formula	space group	theory	result
K2ZnGeF6	R-3	r²SCAN	electron mass (in the ab plane) 0.67 m_e; electron mass (along c) 0.98 m_e
CsGeBrF2	P21/m	r2SCAN+rVV10	electron mass (along a) 0.30 m_e; electron mass (along b) 9.6 m_e
C12H8CoN4	C2/c, No. 15	r2SCAN+rVV10	electron mass (along c) 10 m_e; electron mass (along b) 22 m_e
aragonite-type praseodymium borate	-	r²SCAN	electron mass (along a) 1.1 m_e; electron mass (along b) 2.0 m_e; electron mass (along c) 6.0 m_e
SrYAuTe3	Pnma, No. 62	r2SCAN+rVV10	electron mass (along b) 0.30 m_e; electron mass (along a) 0.95 m_e; electron mass (along c) 2.4 m_e
FrCeZnTe3	Cmcm, No. 63	r2SCAN+rVV10	electron mass (along a) 9.0 m_e; electron mass (along c) 18 m_e
KZnGaF6	Imma, No. 74	r²SCAN	electron mass (along b) 0.52 m_e; electron mass (along a) 0.53 m_e; electron mass (along c) 0.53 m_e
ordered K0.5Na0.5ZnP	P-3m1, No. 164	r²SCAN	electron mass (in the ab plane) 0.32 m_e; electron mass (along c) 0.71 m_e
orthorhombic hydrogen chloride	-	r2SCAN+rVV10	electron mass (along c) 0.41 m_e; electron mass (along b) 0.44 m_e; electron mass (along a) 0.61 m_e
RbMgMnTe3	P2_1/m, No. 11	r2SCAN+rVV10	electron mass (along b) 0.45 m_e; electron mass (along a) 2.7 m_e; electron mass (normal to the ab plane) 16 m_e
TlH2SCl	Pmma	r2SCAN+rVV10	electron mass (along a) 0.28 m_e; electron mass (along b) 0.31 m_e; electron mass (along c) 0.67 m_e
Sb3O(PO4)3	P2_1/m, No. 11	r²SCAN	electron mass (along b) 0.40 m_e; electron mass (at 14° from the normal to the bc plane) 2.8 m_e; electron mass (at 14° from c) 13 m_e
Na3LiH4	Cmmm	r²SCAN	electron mass (along a) 0.41 m_e; electron mass (along b) 0.76 m_e; electron mass (along c) 1.1 m_e
Cs4BeBi2	R-3m	r2SCAN+rVV10	electron mass (in the ab plane) 0.31 m_e; electron mass (along c) 0.26 m_e
HgPuV2O8	C2/m, No. 12	r²SCAN	electron mass (along b) 14 m_e; electron mass (at 2° from a) 20 m_e
NiSeO2	P1	r2SCAN+U	electron mass (at 18° from the normal to the bc plane) 1.0 m_e; electron mass (at 24° from [1−10]) 2.1 m_e; electron mass (at 19° from c) 9.5 m_e